Computed values

With HISS + transition-state theory with a kT/h prefactor, we obtain for an N dangling bond (backed by two Si) near the interface of Si3N4 on Si(001) (1.6 Å into the amorphous Si3N4 from interface 1, total charge 0, reaction: N-H → bare N + H in a nearby bond) (remark: one path at one site in one model; the bonds that change differ from those named; not checked against measurements) a log10 of the zero-point-corrected forward rate per second (at 125 °C) of -17.6 and a log10 of the zero-point-corrected forward rate per second (at 400 °C) of -4.9.
Calculations on a Ge dangling bond (backed by three Ge) near the interface of GeO2 on Ge(001) (0.9 Å into the Ge from interface 1, total charge 0, reaction: Ge-H + HCl → Ge-Cl + H2) with RPBE + transition-state theory with a kT/h prefactor (remark: one path at one site in one model; not checked against measurements) yield a log10 of the zero-point-corrected forward rate per second (at 125 °C) of -6.0, a log10 of the zero-point-corrected forward rate per second (at 400 °C) of 2.0, a log10 of the zero-point-corrected reverse rate per second (at 125 °C) of 1.2 and a log10 of the zero-point-corrected reverse rate per second (at 400 °C) of 6.2.
With HISS + transition-state theory with a kT/h prefactor, we obtain for a Si dangling bond (backed by three Si, a centre of the Pb family) near the interface of SiO2 on Si0.75Ge0.25(110) with the in-plane lattice parameter of the Si0.75Ge0.25 fixed to that of Si (0.7 Å into the Si0.75Ge0.25 from interface 2, total charge 0, reaction: Si-H + H′2 → Si-H′ + HH′) (remark: one path at one site in one model; the same calculation in HSE06 missed its lab check) a log10 of the zero-point-corrected forward rate per second (at 125 °C) of -19.9, a log10 of the zero-point-corrected forward rate per second (at 400 °C) of -6.3, a log10 of the zero-point-corrected reverse rate per second (at 125 °C) of -19.9 and a log10 of the zero-point-corrected reverse rate per second (at 400 °C) of -6.3.
Calculations on a regular gallium–oxygen bond near the interface of Al2SiO5 on GaN(0001) (0.1 Å into the amorphous Al2SiO5 from interface 1, the Ga face, (0001), of GaN against Al2SiO5, total charge 0, reaction: Ga-O + H2 → Ga-H + H-O) with RPBE + transition-state theory with a kT/h prefactor (remark: one path at one site in one model; not checked against measurements) yield a log10 of the zero-point-corrected forward rate per second (at 125 °C) of -3.1 and a log10 of the zero-point-corrected forward rate per second (at 400 °C) of 3.6.
Calculations on a regular Si-O bond near the interface of SiO2 on the polar faces of Al0.25Ga0.75N (1.6 Å into the amorphous SiO2 from interface 1, the metal face, (0001), of Al0.25Ga0.75N against SiO2, total charge 0, reaction: Si-O + H2O → Si-OH + H-O) with RPBE + transition-state theory with a kT/h prefactor (remark: one path at one site in one model; may include a change elsewhere in the stack; not checked against measurements) yield a log10 of the zero-point-corrected forward rate per second (at 125 °C) of -10.8, a log10 of the zero-point-corrected forward rate per second (at 400 °C) of -0.9, a log10 of the zero-point-corrected reverse rate per second (at 125 °C) of -25.8 and a log10 of the zero-point-corrected reverse rate per second (at 400 °C) of -9.8.
With r²SCAN+rVV10 + transition-state theory with a kT/h prefactor, we obtain for a threefold-coordinated In atom (two P neighbors, one O neighbor, one dangling bond) near the Al2O3/In-terminated InP(001) interface (0.5 Å into the InP from interface 1, the upper cation-terminated (001) face of InP against Al2O3, total charge 0, reaction: In• + HCl → In-Cl + H) (remark: one path at one site in one model; the released atom ends up bonded, not free; a higher saddle may be missing; not checked against measurements) a log10 of the zero-point-corrected forward rate per second (at 125 °C) of 5.6 and a log10 of the zero-point-corrected forward rate per second (at 400 °C) of 8.8.
Calculations on a Si dangling bond (backed by two Si and one Ge, a centre of the Pb family) near the interface of SiO2 on Si0.5Ge0.5(001) with the in-plane lattice parameter of the Si0.5Ge0.5 fixed to that of Si (0.9 Å into the Si0.5Ge0.5 from interface 1, total charge 0, reaction: Si-H → H in one of that atom's back bonds) with HISS + transition-state theory with a kT/h prefactor (remark: one path at one site in one model; the same calculation in HSE06 missed its lab check) yield a log10 of the zero-point-corrected forward rate per second (at 125 °C) of -11.7 and a log10 of the zero-point-corrected forward rate per second (at 400 °C) of -1.4.
With HSE06 + transition-state theory with a kT/h prefactor, we obtain for a Si dangling bond back-bonded to three O atoms near the Si(001)/SiO2 interface, model 2 (2.6 Å into the amorphous SiO2 from interface 1, total charge 0, reaction: Si-Cl + H2O → Si-OH + HCl) (remark: one path at one site in one model; not checked against measurements) a log10 of the zero-point-corrected forward rate per second (at 125 °C) of -0.6, a log10 of the zero-point-corrected forward rate per second (at 400 °C) of 5.2, a log10 of the zero-point-corrected reverse rate per second (at 125 °C) of -7.1 and a log10 of the zero-point-corrected reverse rate per second (at 400 °C) of 1.3.
Calculations on C adatom over second-layer C, dangling bond backed by three Si, near the nitrogen-treated SiO2 interface on polar 4H-SiC (0.5 Å into the amorphous SiO2 from interface 1, the Si face, (0001), of 4H-SiC against nitrided SiO2, total charge +1, reaction: C-H → bare C + H in a nearby bond) with HSE06 + transition-state theory with a kT/h prefactor (remark: one path at one site in one model; a route with other bond changes is lower; the bonds that change differ from those named; an end point may not be fully relaxed; more than one step, with one saddle converged; this method missed its lab check) yield a log10 of the zero-point-corrected forward rate per second (at 125 °C) of -17.5 and a log10 of the zero-point-corrected forward rate per second (at 400 °C) of -4.9.
Calculations on oxygen vacancy near the HfSiO4/Si(001) interface (0.9 Å into the amorphous HfSiO4 from interface 1, the upper (001) face of Si against HfSiO4, total charge +1, reaction: among the atoms of Si-H-Si, a step that breaks Si-H and forms Si-Si, O-Hf and O-H) with r²SCAN + transition-state theory with a kT/h prefactor (remark: one path at one site in one model; a more direct path may be much lower; not checked against measurements) yield a log10 of the zero-point-corrected forward rate per second (at 125 °C) of -3.5, a log10 of the zero-point-corrected forward rate per second (at 400 °C) of 3.4, a log10 of the zero-point-corrected reverse rate per second (at 125 °C) of -3.8 and a log10 of the zero-point-corrected reverse rate per second (at 400 °C) of 3.3.
With r²SCAN + transition-state theory with a kT/h prefactor, we obtain for a silicon dangling bond backed by two Si and one Ge near the interface of HfO2/SiO2 on Si0.75Ge0.25(001) biaxially strained to Si (0.4 Å into the Si0.75Ge0.25 from interface 1, the upper (001) face of Si0.75Ge0.25 against SiO2, total charge 0, reaction: Si-H + H′2 → Si-H′ + HH′) (remark: one path at one site in one model; more than one step, with one saddle converged; the same calculation in HSE06 missed its lab check) a log10 of the zero-point-corrected forward rate per second (at 125 °C) of -20.6, a log10 of the zero-point-corrected forward rate per second (at 400 °C) of -6.7, a log10 of the zero-point-corrected reverse rate per second (at 125 °C) of -16.9 and a log10 of the zero-point-corrected reverse rate per second (at 400 °C) of -4.5.
Calculations on vacant O site near the boundary between non-crystalline Al2O3 and non-crystalline SiO2 (0.5 Å into the amorphous SiO2 from interface 1, total charge +2, reaction: H in the O vacancy + H on a nearby anion → the vacancy + H2) with HSE06 + transition-state theory with a kT/h prefactor (remark: one path at one site in one model; an end point may not be fully relaxed; not checked against measurements) yield a log10 of the zero-point-corrected forward rate per second (at 125 °C) of -4.0 and a log10 of the zero-point-corrected forward rate per second (at 400 °C) of 3.1.
With HSE06 + transition-state theory with a kT/h prefactor, we obtain for intact Si–Si bond close to the Si4O5N2/Si(001) interface (1.0 Å into the Si from interface 1, total charge 0, reaction: Si-Si + H2S → Si-SH + H-Si) (remark: one path at one site in one model; not checked against measurements) a log10 of the zero-point-corrected forward rate per second (at 125 °C) of -8.6, a log10 of the zero-point-corrected forward rate per second (at 400 °C) of 0.4, a log10 of the zero-point-corrected reverse rate per second (at 125 °C) of 0.0 and a log10 of the zero-point-corrected reverse rate per second (at 400 °C) of 5.5.
Calculations on a regular Al-Sn bond near the interface of amorphous Al2O3 on SnO(001) (0.7 Å into the SnO from interface 1, total charge 0, reaction: Al-Sn + HCl → Al-Cl + H-Sn) with RPBE + transition-state theory with a kT/h prefactor (remark: one path at one site in one model; not checked against measurements) yield a log10 of the zero-point-corrected forward rate per second (at 125 °C) of 1.2, a log10 of the zero-point-corrected forward rate per second (at 400 °C) of 6.2, a log10 of the zero-point-corrected reverse rate per second (at 125 °C) of 10.1 and a log10 of the zero-point-corrected reverse rate per second (at 400 °C) of 11.5.
With HISS + transition-state theory with a kT/h prefactor, we obtain for vacant O site near the boundary between non-crystalline La2O3 and non-crystalline HfO2 (0.5 Å into the amorphous La2O3 from interface 1, total charge +2, reaction: among the atoms of H in the O vacancy + H on a nearby anion, a step that breaks La-O, La-O, La-O, La-O, La-H, Hf-O, Hf-H and O-H and forms La-H, La-O, La-O, La-O, La-H, La-H, O-H, Hf-O and Hf-H) (remark: one path at one site in one model; a more direct path may be much lower; may include a change elsewhere in the stack; the reactants have a lower arrangement; not checked against measurements) a log10 of the zero-point-corrected forward rate per second (at 125 °C) of 0.0 and a log10 of the zero-point-corrected forward rate per second (at 400 °C) of 5.5.
With r²SCAN+rVV10 + transition-state theory with a kT/h prefactor, we obtain for a regular Hf-O bond near the interface of the (100) face of orthorhombic Hf0.5Zr0.5O2 on amorphous Al2O3 (0.0 Å into the amorphous Al2O3 from interface 1, total charge 0, reaction: among the atoms of Hf-O + H2, a step that breaks Hf-O and H-H and forms Zr-H, Al-H and O-H) (remark: one path at one site in one model; a more direct path may be much lower; more than one step, with one saddle converged; not checked against measurements) a log10 of the zero-point-corrected forward rate per second (at 125 °C) of -13.2, a log10 of the zero-point-corrected forward rate per second (at 400 °C) of -2.3, a log10 of the zero-point-corrected reverse rate per second (at 125 °C) of -3.3 and a log10 of the zero-point-corrected reverse rate per second (at 400 °C) of 3.6.